| formula | symmetry | case | functional | remark | calculated direct gap Eg,dir [eV] |
|---|---|---|---|---|---|
| Al₄NPAs₂ | No. 111 | - | HSE | - | 0.689 |
| AlB2N3 | I-4m2 | at 12 GPa | GGA-PBEsol | - | 3.451 |
| Si₅C | No. 119 | under biaxial strain of +2.25% in the (001) plane | HSE | doubtful | 0.258 |
| TlNbO₄ | No. 30 | - | HSE | - | 3.440 |
| NiSe6Br2 | P-1 | on the lattice of PdSe6Br2 | HSE | - | 1.820 |
| Ag2SiSe3 | C2/c | on the lattice of Ag2SiS3 | HSE | - | 0.539 |
| YCuW₂O₈ | No. 2 | - | evGW0@r2SCAN | - | 2.750 |
| BeZn₃Se₂Te₂ | No. 25 | external pressure of 3 GPa | HISS+SOC | - | 2.673 |
| CsK2Rb2F5 | C2/m | - | DSH | - | 11.68 |
| Mg₂ZnCdPt₂O₈ | No. 44 | uniaxial [010] strain of +1%, laterally clamped | HSE | - | 2.704 |
| HgIn₄As₄S | No. 160 | lattice parameters set to HgIn₄P₄S values | HSE12s | - | 0.718 |
| Zr₃SeS₅ | No. 146 | - | GLLB-SC | - | 2.369 |
| Pb₂Hg₄Se₃S₃ | No. 1 | under biaxial strain of +3% in the (001) plane | DD-r2SCANH | - | 2.238 |
| MgBeGe₂As₄ | No. 82 | lattice parameters set to MgBeSi₂As₄ values | HSE | - | 1.673 |
| ordered SnS₀.₅Se₁.₅ | No. 6 | - | mTASK | - | 1.739 |
| La₃O₄At | No. 123 | - | r2SCAN+D3(BJ)-ATM | - | 3.316 |
| Cs₂HfF₆ | No. 164 | - | r²SCAN | - | 8.283 |
| TeO3 | R-3c | - | HSE | - | 2.939 |
| ordered Ge₀.₅Si₀.₅O₂ | No. 65 | - | GW (G0W0 from HSE06) | - | 6.593 |
| Ba₂Nb₂O₇ | No. 12 | +1.5% strain applied along the [010] axis | evGW0@r2SCAN | - | 5.989 |
| InAl₅AsSb₅ | No. 156 | - | HSE | - | 1.192 |
| Be2Si2P3Sb | C2 | on the lattice of Be2Si2P3As | N12 | - | 0.713 |
| MgCd3Se2Te2 | Amm2 | - | GGA-PBEsol | - | 0.736 |
| Tl₂Ga₃P₃S₃ | No. 6 | - | GGA-PBEsol | - | 0.570 |